DFT results

Q: What does r²SCAN give for a N<sub>O</sub> center (3-fold site) in high-temperature clinoenstatite (MgSiO<sub>3</sub>) (8.33% N doping)?
A: The total spin moment m<sub>s</sub> of the cell is 1 μ_B and the largest atomic spin magnetic moment is 0.542 μ_B.